Simulation summary

r2SCAN with HSE06 band edges run on beta-La2O6W [P2_12_12_1], Co substitutional on W (CoW), 4a site (0.05, 0.73, 0.82), most favorable growth conditions for the defect (remark: further charges may be stable) finished: defect formation energy at the valence band maximum (q = +2) = 0.51 eV, defect formation energy at the valence band maximum (q = +1) = 1.68 eV, defect formation energy at the valence band maximum (q = 0) = 2.45 eV, defect formation energy at the valence band maximum (q = -1) = 3.77 eV, defect formation energy at the valence band maximum (q = -2) = 5.83 eV, defect formation energy at the valence band maximum (q = -3) = 8.51 eV
r2SCAN with HSE06 band edges run on L-FMg2N, S substitutional on F (SF), in the growth regime where the defect forms most readily (remark: further charges may be stable) finished: defect formation energy at the valence band maximum (q = 0) = 3.17 eV, defect formation energy at the valence band maximum (q = -1) = 4.58 eV